An I atom (bonded to H, and to Cu of the surface) of intact adsorbed HI on bare Cu(111) slab (coverage 1.14 per nm²) was studied in r2SCAN on r2SCAN+rVV10 geometries (remark: at best metastable, as a reacted form is lower), where its Bader charge on I in the ground state equals 0.12 e, its net Bader charge of the core-ionized iodine atom, core-hole charge included equals 0.32 e and its core-hole-induced increase in the adsorbate's Bader electron count (overestimates CT) equals 0.77.